Calculated properties

We ran r²SCAN+rVV10 on an isolated ruthenium adatom on the (110) surface of molybdenum subjected to 3% tensile biaxial strain and found that its distance to the nearest Mo atom (at the easiest hop's saddle) is 2.32 Å, its height above the clean surface's outermost atom (at the easiest hop's saddle) is 1.76 Å, its Bader charge (at the easiest hop's saddle) is -0.58 e and its magnitude of its Hirshfeld spin moment (at the easiest hop's saddle) is 0.34 μB.